Within DFT-PBEsol, the (101) facet of tetragonal MgRu2Al3 [P4/mmm] (11.7 Å thin film) is found to have a D(E) averaged from about 0.2 eV below to about 0.2 eV above EF of 0.499 states/eV per atom.
The (100) facet of tetragonal MnPtCu2 [I4/mmm] (3.7 Å thin film) was studied in hybrid DFT (HSE06) (remark: doubtful), where its D(E) averaged from about 0.2 eV below to about 0.2 eV above EF equals 0.204 states/eV per atom and its spin polarization near the Fermi level equals 27.79 %.